## gaseous AlHEt, name: ethylhydridoaluminium
binary-encounter-Bethe (BEB) theory on G0W0 levels//ωB97X-D3(BJ) results
remark: not checked against measurements
electron-impact ionization rate coefficient (Maxwellian electrons, kT = 2 eV): 6.6e-16 m³/s
electron-impact ionization rate coefficient (Maxwellian electrons, kT = 3 eV): 3.9e-15 m³/s
electron-impact ionization rate coefficient (Maxwellian electrons, kT = 5 eV): 2e-14 m³/s
electron-impact ionization rate coefficient (Maxwellian electrons, kT = 10 eV): 8.7e-14 m³/s

## gaseous BCl2(NC4H8), name: dichloro(pyrrolidino)borane
binary-encounter-Bethe (BEB) theory on Hartree-Fock orbitals with an ωB97M-V threshold results
remark: not checked against measurements
electron-impact ionization rate coefficient (Maxwellian electrons, kT = 2 eV): 3.3e-16 m³/s
electron-impact ionization rate coefficient (Maxwellian electrons, kT = 3 eV): 3e-15 m³/s
electron-impact ionization rate coefficient (Maxwellian electrons, kT = 5 eV): 2.1e-14 m³/s
electron-impact ionization rate coefficient (Maxwellian electrons, kT = 10 eV): 1.2e-13 m³/s